transition-state theory on ωB97M-V//PBE0-D3(BJ) gives the gas-phase reaction Co(iPr-amd)3 + H2O → Co(OH)(iPr-amd)2 + HiPr-amd (iPr-amd: N,N'-diisopropylacetamidinato) (remark: not checked against measurements; spin-contaminated; the products need a change of spin; the barrier from the reactants' complex may be much higher) a log10 of the pseudo-first-order rate constant in s⁻¹ at 100 Pa of co-reactant and 200 °C of -7.3, a log10 of the pseudo-first-order rate constant in s⁻¹ at 100 Pa of co-reactant and 300 °C of -5.6 and a log10 of the pseudo-first-order rate constant in s⁻¹ at 100 Pa of co-reactant and 400 °C of -4.5.
r2SCAN+rVV10 gives the etch step (*GeF)(*Si)2SiF + HF(g) → (*Si)2SiF2 + *GeHF (HF breaking the Si-Ge dimer bond) on Si0.5Ge0.5(100)-(2×1), with one F on each dimer atom (at the Si that starts bonded to F at 1.60, Si at 2.35, Si at 2.36 and Ge at 2.47 Å, whose 2.47 Å bond breaks, 1.22 nm² cell) (remark: one random arrangement of the alloy) a change in outward dipole moment per cell from the initial surface to the transition state of 0.23 e Å, a Hirshfeld charge of the reacting Ge in the TS of 0.12 e, a Hirshfeld charge of the reacting Si in the TS of 0.27 e, a Hirshfeld charge of the reacting F in the TS of -0.02 e, a Hirshfeld charge of the reacting H in the TS of 0.15 e and an outward supercell dipole with surface-bound products minus that of the starting surface of 0.22 e Å.
r2SCAN predicts that an O vacancy holding one H in amorphous In2O3 (charge 0, with H bonded to In at 1.85 Å, In at 1.93 Å, and 2.47 Å from the nearest O) (remark: a learned potential made the glass) has a q_Bader(H) of -0.43 e.
r2SCAN+rVV10 predicts that wurtzite ZnO with Mg on 66.7% of the cation sites ((0001) film at -2% biaxial strain, one quasi-random Mg32Zn16O48 cell, single domain) (remark: this method missed its lab check) has an effective piezoelectric coefficient d33,f of a clamped film along the film normal of 5.96 pm/V.
r2SCAN gives 1/6[11-2](111) slip in cubic Ir (space group Fm-3m) (2% in-plane biaxial tension (strain)) (remark: not checked against measurements) an unstable SFE with out-of-plane relaxation only of 716 mJ/m², a fractional slip displacement at the energy maximum, relaxed only along the plane normal of 0.57, an ideal shear strength (atoms relaxed only normal to the slip plane) of 12.59 GPa and a GSFE at full slip (normal relaxation only) of 384 mJ/m².
ωB97X-D3(BJ) predicts that gaseous Ni(EtCp)2⁺ (doublet, cation of: bis(ethylcyclopentadienyl)nickel) has a q_Hirshfeld(Ni) of 0.23 e, a least positive Hirshfeld charge on one ethylcyclopentadienyl ligand of 0.38 e, a most positive Hirshfeld charge on one ethylcyclopentadienyl ligand of 0.39 e, a net Hirshfeld spin population at the Ni site of 0.68 and a Hirshfeld spin population on each ethylcyclopentadienyl ligand of 0.16.
r2SCAN+rVV10 predicts that isolated Sn atom on substrate-free 1T-TiS2 single layer with a cross-layer S vacancy pair on nearest-neighbour top and bottom sites (relaxed adsorption geometry) (remark: this method missed its lab check) has an atom-to-midplane distance of the sheet of 2.85 Å.
r2SCAN + Landauer transport gives Si-doped Σ5 (210)[001] symmetric tilt grain boundary in fcc Cu (occupying Cu lattice sites, 1.17 solutes per nm²) (remark: this method missed its lab check on pure metals' clean boundaries; may not be converged) an impurity-induced excess boundary resistance (resistance × area) of 0.048 fΩ m², a RA product of 0.189 fΩ m², an average reflection probability R of 18.0 % and a Landauer conductance per unit cross-sectional area of 0.9493 ×10¹⁵ S/m².